Simulation summary

With r²SCAN, from the Fermi surface, we obtain for N3 Sc1 Ti5 [Pmn2_1, No. 31] a directionally averaged Drude plasma energy of 2.79 eV.
Calculations on Ir1 Mg1 O8 Sb1 Sn1 Zn1 [P2_1, No. 4] with HSE06 yield a calculated band gap E_g of 2.36 eV.
With r2SCAN, we obtain for Be3 Te4 Zn1(210) surface [Pmn2_1, No. 31] a surface formation energy of 0.35 J m⁻².
With HSE06, we obtain for As8 Ga9 N1 [P1, No. 1] a calculated band gap E_g of 0.73 eV.
With r²SCANh, we obtain for In1 Mg11 S8 Se4 [P1, No. 1] a calculated band gap E_g of 1.30 eV.
With RPBE, we obtain for Hf1 Pt6 Sn1(0001) surface [R-3m, No. 166] (slab: large) a H adsorption energy (RPBE) of -0.33 eV, a RPBE-calculated adsorption energy E_ads for OH of 0.56 eV and a ΔE_H* − ΔE_OH* from RPBE of -0.88 eV.
With r²SCAN+rVV10, we obtain for Ag2 S5 [C2, No. 5] a bulk modulus B_0 of 42 GPa.
Calculations on Al2 As4 Be1 Ge1 [I-4, No. 82] with r²SCAN+rVV10 yield a net magnetic moment μ of 0.00 μB per atom.
Calculations on the (021) surface of CaSc7V7O28(SO4) [Cm] with r2SCAN yield a surface formation energy of 0.80 J m⁻².
With r2SCAN, we obtain for Ir3 Y4(332) surface [I-43d, No. 220] a surface formation energy of 1.34 J m⁻².
With r²SCAN+rVV10, we obtain for CuPt-ordered GaSb0.5As0.5 a shear modulus μ of 39 GPa and an E-modulus of 97 GPa.
Calculations on the (01-11) surface of Cs4K3Ge13 [P3m1] with r2SCAN yield a surface formation energy of 0.11 J m⁻².
With PBEsol, we obtain for N4 Na1 Y1 Zr2 [R-3m, No. 166] a volume per atom of 13.1 Å^3/atom.
Calculations on SiO2 [C2/m] (no spin) with r²SCAN+rVV10 yield an E_f of -3.02 eV atom⁻¹. Experiment gives SiO2 (phase not stated) a formation enthalpy of -910.9 kJ/mol, or -3.147 eV/atom (298.15 K, solid).
Calculations on Ba2 Na1 S4 Si1 Sr2 [I-4, No. 82] with r2SCAN yield an E_f of -1.92 eV atom⁻¹.
With r²SCAN+rVV10, we obtain for Hg8 Mg7 Re1 S8 Se8 [R3m, No. 160] a net magnetic moment μ of 0.00 μB per atom.
Calculations on F1 Ga2 Lu1 Mg1 Se6 Sr1(2-1-12) surface [P312, No. 149] with r²SCAN+rVV10 yield a surface formation energy of 0.47 J m⁻².
With r2SCAN, we obtain for Au2 Hf1 Mg1 O4 [C2/c, No. 15] a volumetric mass density of 10.14 g cm⁻³, an E_hull (compound itself excluded from the hull) of 64 meV atom⁻¹ and a cohesive energy (E_coh) of 5.43 eV atom⁻¹.
Calculations on Mg3Al2Ge3As8 [I-43m] with PBEsol yield a shear modulus μ of 24 GPa and an E-modulus of 64 GPa.
With PBEsol, we obtain for Bi2ThHfO7 [Cmcm] a volume per atom of 14.5 Å^3/atom.
With r2SCAN, we obtain for As1 Ca1 O6 Ta1(100) surface [Pna2_1, No. 33] a surface formation energy of 1.12 J m⁻².
With r²SCAN+rVV10, we obtain for Mg1 Na2 S4 Si1 [I-42m, No. 121] an area-weighted mean surface energy from the Wulff construction of 0.46 J m⁻², a relative area of the most exposed facet family in the Wulff construction of 44 %, a degree of flatness of the equilibrium particle shape of 1, a crystal elongation from the Wulff construction of 2.25, a sphericity (Wulff construction) of 0.86 and a formation energy of a 5 nm nanoparticle of -1.213 eV atom⁻¹.
With r2SCAN, we obtain for Ga1 Pt2 Si3 [R3m, No. 160] a shear modulus μ of 34 GPa and an E-modulus of 96 GPa.
With r2SCAN, we obtain for Na2ZrO3 [Fddd] a shear modulus μ of 63 GPa and an E-modulus of 157 GPa.
Calculations on Ir1 Na1 S2 [R-3m, No. 166] with r²SCAN+rVV10 yield a net magnetic moment μ of 0.00 μB per atom.
Calculations on Al1 Be1 Li1 Mg1 Te4(110) surface [I-4, No. 82] (against: water) with band alignment (HSE06, as a correction to r²SCAN+rVV10) (remark: from the mean of two faces 0.3 eV apart; about 0.5 eV more on a face of like energy) yield a height of the HSE06 conduction band edge above the water reduction level at pH 7 of 0.98 eV.
With HSE06, we obtain for Cl3 Ge1 Tl1 [P2_12_12_1, No. 19] a calculated band gap E_g of 4.17 eV.
Calculations on As1 Si2 Te1 Zr2(001) surface [P4mm, No. 99] with the study of adsorption in HSE06 (starting from r²SCAN's structures) yield an energy of hydrogen adsorption with the Heyd–Scuseria–Ernzerhof (HSE06) functional of -0.53 eV.
Calculations on N2 Po1 Zr2 [P2_1/m, No. 11] (temperature: 300, doping: 20) with a constant relaxation time in r²SCAN with spin-orbit coupling yield an n-type Seebeck coefficient S (CRTA, n = 10²⁰ cm⁻³, T = 300 K) of -175 uV/K and a S (p-type, 10²⁰ cm⁻³, 300 K, constant τ) of 69 uV/K.
Calculations on Cs4 Hf1 O4 [Ibam, No. 72] with r²SCAN+rVV10 yield a volumetric mass density of 5.07 g cm⁻³, an E_hull (compound itself excluded from the hull) of 85 meV atom⁻¹ and a cohesive energy (E_coh) of 4.56 eV atom⁻¹.
With r2SCAN, we obtain for the (001) surface of HfZrN2IBr [P21/m] a surface formation energy of 0.02 J m⁻².
With r2SCAN, we obtain for Ag1 Al1 Cd2 O4 [I-42m, No. 121] a relative area of the {001} form in the equilibrium morphology of 3 %.